Calculated properties

PBEsol on HSE06 geometries predicts that O substituting for As next to Se substituting for As in zinc-blende gallium arsenide (charge +1, spin 1/2, about Cs symmetry, nucleus: As with 4 Ga at 2.43 to 2.46 Å, 6.32 Å from the atom with the most spin) (remark: this charge is never the stable one; rough, as it's sensitive to the k-mesh) has an eQV_zz/h at the ⁷⁵As nucleus of 19.5 MHz.